Simulation summary

formula; space group; theory; ⟨ε_2^inter⟩ (800–2500 nm)
GaRhRu2Sc4; R-3m; r2SCAN; 46